Calculated properties

* Hf2Ir3Y2 [R-3m]: WC density of states within about 0.2 eV of the Fermi level 0.402 states/eV per atom
* C5OsSe5 [C2/c]: r²SCAN+rVV10 volume 25.5 Å³/atom
* Cr3Re4 [I4/mmm], +0.75% shear strain between [100] and [001]: DFT-PBEsol density of states within about 0.2 eV of the Fermi level 1.098 states/eV per atom, energy relative to the unstrained cell 0.332 meV/atom, shear stress 1.089 GPa
* AuPb2Pt [P-3m1]: MS2 energy of formation -0.16 eV/atom
* SrCaV2O7 [C2]: DFT-HSE06 calculated smallest direct gap 5.169 eV, shear modulus (Hill average) 29.29 GPa, Young's modulus (Hill average) 77.19 GPa, Poisson's ratio (Hill average) 0.318, longitudinal speed of sound in a polycrystal 5.753 km/s, transverse speed of sound in a polycrystal 2.973 km/s
* Ag3Cu2Gd6Zn [I4mm]: DFT-r2SCAN density of states within about 0.4 eV of the Fermi level 0.854 states/eV per atom, spin polarisation near the Fermi level 21.63 %, shear modulus (Hill average) 22.61 GPa, Young's modulus (Hill average) 60.98 GPa, elastic constant C11 103.8 GPa, elastic constant C12 39.06 GPa
* Ag2CuRu2 [I4/mmm]: SevenNet-0 (machine-learned potential) (remark: without LO-TO splitting) top optical phonon 273 cm-1
* Au2Nb2V [I4/mmm]: r²SCAN+SOC volume 16.7 Å³/atom
* Al2Cu4Ni [R-3m], +2.4% [11-20] uniaxial strain: EAM (force field) volume 13.2 Å³/atom
* AlLu2NbO7 [Cm], +1.6% equibiaxial strain in (001): vdW-DF-cx (remark: doubtful) mean electron mass 2.57 m_e
* Cd3SeSnTe3 [R3m]: LAK (remark: doubtful: it includes the strain energy of another functional's geometry) energy of formation -0.48 eV/atom
* S3Se4Sn8Te [P4/mmm]: SCAN+rVV10 energy of formation -0.35 eV/atom
* S2Sc2Se [R3m]: r²SCAN+D3(BJ) bulk modulus 41 GPa
* CdPbSSe [Cm]: AM05 (remark: doubtful: it includes the strain energy of another functional's geometry) energy of formation -0.47 eV/atom
* C6H10N2O4 [Ibam], at 3 GPa: rVV10 lowest optical phonon at the zone centre (negative if imaginary) 85.77 cm⁻¹
* Mn4Pt7 [P-1]: PBEsol+DMFT (remark: not the ground state) largest lasting moment of a d shell in the paramagnet 3.973 μB, largest instantaneous moment of a d shell 4.072 μB
* O3Y4 [R-3m], P = 4 GPa: SevenNet-0 (machine-learned potential) volume 16.4 Å³/atom
* Mn4PbSe2Te3 [I-4m2]: DFT-HSE06 net moment 2.00 μB/atom
* Li4SSe3Te4Y4 [Pm]: r²SCAN+SOC hole mass (harmonic mean over directions) 0.507 m_e
* As6Ga4In3Sb [Cm]: PBEsol+D3 (remark: doubtful: it includes the strain energy of another functional's geometry) energy of formation -0.22 eV/atom
* TiMnTe4 [C2/m], +0.8% biaxial strain in the (100) plane: r²SCAN+rVV10 volume 27.4 Å³/atom
* ordered In0.5Al0.5Sb [Cm], cell parameters taken from GaAlSb2: DFT-PBEsol mean distance to the nearest neighbour 2.761 Å, mean distance from the In site to its 10 nearest neighbours 3.199 Å
* Sb4SSe3Te2 [R3m]: r²SCAN+rVV10 calculated band gap 0.46 eV
* CdMgO7Zn5 [R3m], P = 7.5 GPa: DFT-r2SCAN volume 11.8 Å³/atom